Simulation summary

monolayer SnSe in the SnS structure, at -2% strain along the zigzag axis with the other axis held, relaxed from a polar start | r2SCAN (remark: not checked against measurements) | unit-cell length along the armchair direction: 4.609 Å | a_zigzag: 4.075 Å | separation of the two outermost atomic planes: 2.96 Å | armchair component of the polar cation displacement: 0.428 Å | 2D in-plane polarization Pin: 358 pC/m | effective charge per metal atom averaged over the polar displacement: 4.9 e
trigonal tellurium, W in an interstitial position | r2SCAN+rVV10 with HSE06 band edges (remark: an unsure finite-size correction; a lower state may be missing; a charge may not be stable; such peaks were too low in GaN; this method missed its lab check on levels) | emission maximum assuming radiative electron capture by a center of charge +2: 0.29 eV
Al(C2H5)Cl* on Al/Sc-terminated Al3Sc(111) | rev-vdW-DF2 | shortest bond between an Al atom of the adsorbate and an Al atom of the surface: 2.67 Å | nearest surface Sc distance from adsorbate Al: 3.00 Å | nearest surface Sc distance from adsorbate Cl: 2.60 Å | length of the Al–C bond in the adsorbed state: 1.98 Å | length of the C–H bond in the adsorbed state: 1.10 Å | intramolecular C–C bond length of the adsorbed species: 1.53 Å
Si4O5N2 on (001) silicon, Si atom (bonded to 3 Si at 2.35 to 2.45 Å; 2.4 Å from the defect's centre; 3.3 Å into the Si from the interface) at a Si vacancy (charge -1; spin moment 1 μB; 1.8 Å into the Si from the interface) in a stack | PBEsol ΔSCF on HSE06 geometries (remark: atoms' shifts narrowly missed their lab check; one small model of the interface; the mean of any spin-split line; the frozen core made Si's shifts 12% too large in test molecules) | Si 2p core-level shift relative to the mean binding energy inside defect-free Si: -0.72 eV
diamond-cubic germanium, Be_{i} migration, path: the lowest for long-range travel, charge +2 | HSE06 | migration energy: 0.11 eV
substrate-free HfO2 film 8 cation layers thick, cut parallel to the (110) plane of the monoclinic P21/c crystal, with 1 HF taken up on each face per 38 Å² cell | one-shot HSE06 on r2SCAN+rVV10 orbitals and geometries (remark: not checked against measurements) | surface energy per unit area (mean of both faces, relative to the crystal and free HF at 0 K): 0.5 J/m^2 | formation energy relative to monoclinic P21/c bulk and gas-phase HF at 0 K: 143.7 meV per cation | E_ads per HF on the clean slab (negative if exothermic): -2.433 eV
the gas-phase ion-pair formation e⁻ + GeH(CF3) → Ge(CF3)⁺ (rearranged) + H⁻ + e⁻ | PBE0-D3(BJ)//ωB97X-D3(BJ) (remark: not checked against measurements) | thermodynamic threshold energy at 0 K: 9.63 eV
the reaction CH3CH2OH* → CH3CHOH* + H* on Cu(111) | RPBE//rev-vdW-DF2 (remark: the reactant is unbound in this method, so this means little) | activation energy from the adsorbed reactant: 1.42 eV
Mo(N(CH3)2)4 adsorbed on Mo(321) | rev-vdW-DF2 (remark: this method missed its lab check on binding energies; some starts fell apart, so it may be short-lived) | adsorption Gibbs free energy ΔG_ads(T, p) at T = 200 °C and p = 10 Pa, harmonic approximation: -2.57 eV | adsorption Gibbs free energy ΔG_ads(T, p) at T = 300 °C and p = 10 Pa, harmonic approximation: -2.21 eV | adsorption Gibbs free energy ΔG_ads(T, p) at T = 400 °C and p = 10 Pa, harmonic approximation: -1.84 eV
wurtzite gallium nitride in P63mc, no. 186, K atom occupying a Ga lattice site, net spin 1 μB at charge +1 and 2 μB at charge 0 | r2SCAN (remark: the spin is unsure; may be a broken-symmetry spin state; such barriers missed their lab check, and real ones can be far lower) | hole capture barrier Eb (classical, CCD, initial charge state q = 0): 0.01 eV | hole capture barrier from Marcus theory (initial charge state 0): 0.00 eV
gaseous SiH2(iPr)⁺, singlet, cation of: dihydrido(isopropyl)silicon | ωB97X-D3(BJ) | distance from central Si to ligand H: 1.470 Å | distance from central Si to ligand C: 1.802 Å | smallest C–Si–H bond angle: 120 degrees | largest C–Si–H bond angle: 121 degrees | ∠H–Si–H: 119 degrees
gaseous Hf(NH2), name: amidohafnium | ωB97M-V without VV10//ωB97X-D3(BJ) (remark: not checked against measurements) | static isotropic electronic polarizability α_iso: 15.1 Å³
gas-phase reaction Sn(NEt2)2 → SnH(NEt2) + EtN=CHMe | PBE0-D3(BJ) | imaginary frequency of the transition state (absolute value): 708 1/cm | C···H separation in the TS structure for the bond undergoing scission: 1.722 Å | Sn···N separation in the TS structure for the bond undergoing scission: 2.293 Å | length of the incipient Sn-H bond at the first-order saddle point: 1.897 Å
wurtzite Al0.67Sc0.33N with Zn on 4.17% of the cation sites and Ti on 4.17% of the cation sites, stress-free, one quasi-random Al28Sc16Ti2Zn2N48 cell | LDA (remark: the same calculation in r2SCAN+rVV10 missed its lab check) | squared thickness-mode coupling factor k_t²: 30.2 %
amorphous Si:H at 10 at.% H concentration (cell composition H12Si108), reaction Si-Si + NH3 → Si-NH2 + H-Si of one molecule with one Si-Si bond, at one 2.45 Å bond picked for a low product, with the attacked Si bonded to 1 H and 3 Si, and the leaving Si to 4 Si at angles of 109°, 119° and 122° to the bond | r2SCAN+rVV10 (remark: barely checked against measurements; a learned potential made the glass; some cells of the glass have a lower form; probably about 0.2 eV too low, to judge by coupled cluster on molecules; the highest of 2 saddles; the energy may include a settling of the glass) | energy of the activated complex relative to the free gas and the bare glass: 0.27 eV
α-alumina, vacancy–vacancy defect pair (V_{O}–V_{O}), charge -2, atom: O with 3 Al at 1.79 to 1.85 Å, 2.5 Å from the defect | r2SCAN ΔSCF (remark: such values missed their lab check) | O 1s binding energy shift with respect to the pristine bulk: -1.50 eV | initial-state component of the oxygen 1s XPS chemical shift, referenced to the defect-free host: -1.41 eV | ΔEB(O 1s) due to final-state effects (vs. the pristine host): -0.09 eV